First-principles data

Mo<sub>2</sub>S<sub>3</sub>Se, sheet, ε<sub>biax</sub> = +1.2% in plane
functional: LDA
remark: doubtful
electron affinity (EA): 4.9 eV

La8Ni2V2O17 (C2)
functional: r²SCAN
net magnetic moment μ: 0.3 μB/atom

intermetallic Ag<sub>3</sub>Cu<sub>3</sub>Sn<sub>2</sub> (Pm)
functional: r²SCAN
remark: doubtful: it includes the strain energy of another functional's geometry
formation energy per atom: 0.1 eV atom⁻¹

zirconium molybdenum carbide ZrMoC<sub>2</sub> (P4/mmm), (001) biaxial strain, ε = +1.5%
functional: LDA
average DOS within approximately ±0.2 eV of the Fermi level: 0.448 states/eV per atom
⟨v<sub>F</sub>⟩: 6.053 10⁵ m/s

SrAlGeH (P3m1)
functional: r²SCAN
formation energy per atom: -0.6 eV atom⁻¹

Pb<sub>6</sub>SSe<sub>2</sub>Te<sub>3</sub> (C2/m), (001) biaxial strain, ε = +2.4%
functional: PBEsol
energy difference ΔE with respect to the unstrained lattice: 7.143 meV atom⁻¹
mean in-plane stress (negative in compression): 1.554 GPa

barium zirconium tin oxide Ba<sub>2</sub>ZrSnO<sub>6</sub> (P4/mmm), +2.4% (001) biaxial strain, out-of-plane dimension fixed
functional: PBEsol
lowest q = 0 optical phonon frequency ν<sub>opt</sub> (minus sign if imaginary): 69.25 1/cm
direction-averaged optical dielectric constant: 4.846
long-wavelength refractive index n<sub>∞</sub> averaged over polarisation directions: 2.201
n<sub>e</sub> − n<sub>o</sub>: 0.009

SnSi<sub>3</sub>C<sub>4</sub> (P-43m), -2.4% [111] uniaxial strain
functional: r²SCAN
remark: without LO-TO splitting
maximum zone-center phonon frequency (no LO-TO splitting): 825 1/cm